Calculated properties

bare monoclinic HfO2(001), N atom (in C4H13N2Si; bonded to 2 C and Si) of reacted SiH(NMe2)3 (split into C4H13N2Si (on Hf and O) and C2H6N (on Hf)), coverage 0.95 per nm²
functional: r2SCAN on r2SCAN+rVV10 geometries
remark: the surface is metastable, as it has a lower form; other products may be lower
ground-state Bader charge of N: -1.57 e
Bader atomic charge q(N) in the core-hole final state, hole charge counted: -1.34 e
increase in the adsorbate's Bader electron population with the core hole (an overestimate of the charge transfer): 0.18

NbC (Fm-3m), N trapped at a vacancy of Nb, N next to 5 Nb, host C displaced off the lattice sites
functional: r2SCAN
net Bader charge of nitrogen: -1.60 e
volume of the N atom's Bader basin: 11.8 Å3

wurtzite AlN (P6$_3$mc), substitutional germanium impurity at the aluminum site adjacent to a substitutional gallium impurity at the aluminum site, charge -1
functional: r2SCAN
N Bader charge (one atom, 1.2 Å from the defect center): -2.00 e
N Bader charge (mean of 3 atoms, 2.5 Å from defect centre): -2.21 e
Al Bader charge (mean of 2 atoms, 2.7 Å from defect centre): 2.41 e
N Bader charge (one atom, 3.2 Å from the defect center): -2.39 e
N Bader charge (mean of 2 atoms, 3.4 Å from defect centre): -2.21 e
Al Bader charge (one atom, 3.4 Å from the defect center): 2.41 e

NH$_2$- and NH-covered beta-phase Si$_3$N$_4$(0001) (6.0 and 6.0 per nm², respectively), N atom (in Cl5H5HfN3Si2; bonded to 2 H, Si and Hf; donating an H bond to Cl) of the adsorbed product of the step Hf-N-H* + Si2Cl6 → Hf-N-Si(SiCl3)Cl2* + HCl (earlier: HfCl4 binds at N-H and loses Cl as HCl, then NH3 replaces the grafted group's Cl with NH2, releasing HCl (three times); SiCl3 = trichlorosilyl), coverage 0.67 per nm²
functional: r2SCAN on r2SCAN+rVV10 geometries
remark: the product may have lower forms
ground-state Bader charge of N: -1.53 e
Bader atomic charge q(N) in the core-hole final state, hole charge counted: -1.39 e
increase in the adsorbate's Bader electron population with the core hole (an overestimate of the charge transfer): 0.18

hydroxylated wurtzite ZnO(0001), with 5.6 bridging OH per nm², N atom (in H8NSi3; bonded to 3 Si, and to Zn of the surface) of reacted trisilylamine (split into H8NSi3 (on O and Zn) and H (on Zn)), coverage 0.92 per nm²
functional: r2SCAN on r2SCAN+rVV10 geometries
remark: the slab has an unscreened polarization field; other products may be lower
ground-state Bader charge of N: -2.25 e
Bader atomic charge q(N) in the core-hole final state, hole charge counted: -1.73 e
increase in the adsorbate's Bader electron population with the core hole (an overestimate of the charge transfer): 0.29

bare NiSi(010), in the setting Pnma, whose b is the shortest axis, N atom (bonded to 2 C and Ta; N-C 1.45 Å, N-Ta 1.94 Å; one of 2 alike) of intact adsorbed Ta(NMe2)5, coverage 0.44 per nm²
functional: r2SCAN on r2SCAN+rVV10 geometries
remark: the thin slab distorts; the surface is metastable, as it has a lower form; at best metastable, as a reacted form is lower; a charge-transfer final state, so the main line may lie higher
Bader atomic charge q(N) in the core-hole final state, hole charge counted: -1.19 e
increase in the adsorbate's Bader electron population with the core hole (an overestimate of the charge transfer): 0.70

wurtzite GaN (P63mc), interstitial Ni, charge 0, atom: N with 1 Ni at 1.87 Å and 3 Ga at 1.88 to 1.96 Å, 1.9 Å from the defect
functional: r2SCAN
ground-state Bader charge of N: -1.53 e
Bader charge difference Δq of N (defective minus pristine crystal): 0.08 e

α-cristobalite SiO$_2$(101) with a surface OCH$_3$ density of 4.9 nm⁻², N atom (in C2H6N; bonded to 2 C, and to C of the surface) of reacted SiMe3(NMe2) (split into C3H9Si (on O) and C3H9N (with CH3 from the slab, with no bond to the surface)), coverage 0.61 per nm²
functional: r2SCAN on r2SCAN+rVV10 geometries
remark: other products may be lower
ground-state Bader charge of N: -1.14 e
Bader atomic charge q(N) in the core-hole final state, hole charge counted: -1.14 e
increase in the adsorbate's Bader electron population with the core hole (an overestimate of the charge transfer): 0.36

sinoite (N$_2$OSi$_2$), substitutional scandium impurity at the silicon site, charge -1
functional: r2SCAN
N Bader charge (one atom, 3.2 Å from the defect center): -2.31 e
Si Bader charge (one atom, 3.3 Å from the defect center): 3.12 e
O Bader charge (one atom, 3.4 Å from the defect center): -1.65 e
N Bader charge (one atom, 3.7 Å from the defect center): -2.31 e

4H-CSi (P6$_3$mc), substitutional nitrogen impurity at the carbon site adjacent to a substitutional germanium impurity at the silicon site, 4H polytype, charge +1, on the Si site with 4 C at 1.89 to 1.90 Å and the C site with 4 Si at 1.88 to 1.90 Å, atom: N with 3 Si at 1.88 to 1.89 Å and 1 Ge at 2.03 Å, part of the defect
functional: r2SCAN
ground-state Bader charge of N: -2.15 e

an extra N atom in amorphous TiN, in one cell, at the highest saddle of the easiest endless path, with nearby atoms N 1.40, Ti 2.01, Ti 2.04, Ti 2.54 Å away
functional: r2SCAN
remark: a learned potential made the glass
Bader effective charge of N: -1.00 e
approximate partial atomic volume of nitrogen: 6.2 Å3
largest shift in a host atom's position (one nitrogen atom): 0.75 Å

clean TiN(100) surface, surface N atom (bonded to 5 Ti, and to B of the adsorbate; level with the adsorbate-free surface's top heavy atom) beside the adsorbed product of the step BCl3 → BCl2* + Cl*, coverage 0.86 per nm²
functional: r2SCAN on r2SCAN+rVV10 geometries
remark: the product may have lower forms
ground-state Bader charge of N: -2.01 e
Bader atomic charge q(N) in the core-hole final state, hole charge counted: -1.63 e

TiN(001)/a-SiO$_2$/TiN(001) stack with 1.7 extra O atoms per nm², N atom (bonded to 6 Ti at 2.06 to 2.19 Å; 2.0 Å from the defect's centre; 4.2 Å into the electrode from the electrode's other outer plane) at interstitial H (3.2 Å into the electrode from the electrode's outer plane) in a stack
functional: r2SCAN
remark: one small model of the interface
ground-state Bader charge of N: -1.78 e

clean GaAs(110) surface, N atom (in C6H18N3Ti; bonded to 2 C and Ti; one of 2 alike) of the adsorbed product of the step Ti(NMe2)4 → Ti(NMe2)3* + NMe2*, coverage 0.74 per nm²
functional: r2SCAN on r2SCAN+rVV10 geometries
remark: the product may have lower forms; less sure, as electrons probably drifted into a level that the hole pulls down
Bader atomic charge q(N) in the core-hole final state, hole charge counted: -1.18 e
increase in the adsorbate's Bader electron population with the core hole (an overestimate of the charge transfer): 0.35

h-BN (P63/mmc), C on N's site, at the measured lattice, charge +1, atom: N with 3 B at 1.43 to 1.46 Å, 2.5 Å from the defect
functional: r2SCAN
ground-state Bader charge of N: -2.18 e
Bader charge difference Δq of N (defective minus pristine crystal): 0.04 e

clean, dimerized Si$_{0.5}$Ge$_{0.5}$(100) with p(2x2) dimer buckling, N atom (in N2, which has no bond to the surface; bonded to N; one of 2 alike) of reacted N2O (split into N2 (with no bond to the surface) and O (on Si)), coverage 0.82 per nm²
functional: r2SCAN on r2SCAN+rVV10 geometries
remark: one random arrangement of the alloy; other products may be lower; less sure, as electrons probably drifted into a level that the hole pulls down; a charge-transfer final state, so the main line may lie higher
Bader atomic charge q(N) in the core-hole final state, hole charge counted: -0.59 e
increase in the adsorbate's Bader electron population with the core hole (an overestimate of the charge transfer): 0.66

clean c-TaN(100) with a distorted structure, surface N atom (bonded to 4 Ta, and to Si of the adsorbate; 0.4 Å above the adsorbate-free surface's top heavy atom) beside reacted SiMe3(OMe) (split into C3H9Si (on N) and CH3O (on Ta)), coverage 0.65 per nm²
functional: r2SCAN on r2SCAN+rVV10 geometries
remark: the thin slab distorts; the surface is metastable, as it has a lower form; other products may be lower
ground-state Bader charge of N: -1.87 e
Bader atomic charge q(N) in the core-hole final state, hole charge counted: -1.54 e

bare Mo(110), N atom (in C2H6N; bonded to 2 C, and to 2 Mo of the surface) of reacted W(NtBu)2(NMe2)2 (split into C10H24N3W (on Mo) and C2H6N (on Mo)), coverage 0.65 per nm²
functional: r2SCAN on r2SCAN+rVV10 geometries
remark: other products may be lower
ground-state Bader charge of N: -1.21 e
Bader atomic charge q(N) in the core-hole final state, hole charge counted: -1.20 e
increase in the adsorbate's Bader electron population with the core hole (an overestimate of the charge transfer): 0.59

pristine monoclinic ZrO$_2$($\bar{1}$11), N atom (bonded to 2 C and Si) of intact adsorbed SiH(NMe2)3, coverage 0.75 per nm²
functional: r2SCAN on r2SCAN+rVV10 geometries
ground-state Bader charge of N: -1.54 e
Bader atomic charge q(N) in the core-hole final state, hole charge counted: -1.33 e
increase in the adsorbate's Bader electron population with the core hole (an overestimate of the charge transfer): 0.16

bare β-Ga2O3(010), N atom (bonded to 2 H and C, and to Ga of the surface; donating an H bond to O) of intact adsorbed aniline, coverage 0.73 per nm²
functional: r2SCAN on r2SCAN+rVV10 geometries
remark: the surface is metastable, as it has a lower form
ground-state Bader charge of N: -1.32 e
Bader atomic charge q(N) in the core-hole final state, hole charge counted: -1.27 e
increase in the adsorbate's Bader electron population with the core hole (an overestimate of the charge transfer): 0.27

bare Ru(0001) slab, N atom (bonded to 2 C and Zr) of intact adsorbed ZrCp(NMe2)3, coverage 0.99 per nm²
functional: r2SCAN on r2SCAN+rVV10 geometries
remark: partly dissociated, with a bond stretched by over 18%
ground-state Bader charge of N: -1.29 e

bare Co(0001) slab, N atom (bonded to 2 N, and to Co of the surface) of intact adsorbed benzotriazole, coverage 1.19 per nm²
functional: r2SCAN on r2SCAN+rVV10 geometries
ground-state Bader charge of N: -0.19 e
Bader atomic charge q(N) in the core-hole final state, hole charge counted: -0.46 e
N atomic spin moment (ground state): -0.11 μB
local spin moment of N in the presence of the core hole: 0.04 μB
increase in the adsorbate's Bader electron population with the core hole (an overestimate of the charge transfer): 0.96

bare Al(111) slab, N atom (bonded to 2 C and Si, and to Al of the surface) of intact adsorbed SiMe2(NMe2)2, coverage 0.91 per nm²
functional: r2SCAN on r2SCAN+rVV10 geometries
remark: the hole is probably overscreened in this small cell
Bader atomic charge q(N) in the core-hole final state, hole charge counted: -1.36 e
increase in the adsorbate's Bader electron population with the core hole (an overestimate of the charge transfer): 0.33

bare Ta(110) slab, N atom (in C6H18N3Si; bonded to 2 C and Si, and to Ta of the surface; one of 2 alike) of reacted SiH(NMe2)3 (split into C6H18N3Si (on Ta) and H (on Ta)), coverage 0.81 per nm²
functional: r2SCAN on r2SCAN+rVV10 geometries
remark: other products may be lower
ground-state Bader charge of N: -1.51 e
Bader atomic charge q(N) in the core-hole final state, hole charge counted: -1.33 e
increase in the adsorbate's Bader electron population with the core hole (an overestimate of the charge transfer): 0.57
spread of initial-state N 1s binding-energy shifts over like sites (maximum minus minimum): 0.06 eV

additional N atom in a-Ir$_{45}$Ta$_{55}$, in one cell, at the highest saddle of the easiest endless path, with nearby atoms Ta 1.98, Ir 2.05, Ta 2.12, Ta 2.37 Å away
functional: r2SCAN
remark: a learned potential made the glass
Bader effective charge of N: -1.49 e
approximate partial atomic volume of nitrogen: 5.7 Å3
largest shift in a host atom's position (one iridium atom): 0.85 Å

hydroxylated (111) surface of bixbyite-type In$_2$O$_3$ with a bridging OH coverage of 3.4 nm⁻², N atom (in C12H33HfN4; bonded to 2 C and Hf; N-C 1.47 Å, N-Hf 2.11 Å) of reacted Hf(NEtMe)4 (turned into C12H33HfN4 (with H from the slab, on O)), coverage 0.56 per nm²
functional: r2SCAN on r2SCAN+rVV10 geometries
remark: other products may be lower
ground-state Bader charge of N: -1.29 e
Bader atomic charge q(N) in the core-hole final state, hole charge counted: -1.21 e
increase in the adsorbate's Bader electron population with the core hole (an overestimate of the charge transfer): 0.19

bare Cu(111), N atom (in a molecule with no bond to the surface; bonded to H and 2 C) of intact adsorbed pyrrole, coverage 1.14 per nm²
functional: r2SCAN on r2SCAN+rVV10 geometries
ground-state Bader charge of N: -1.36 e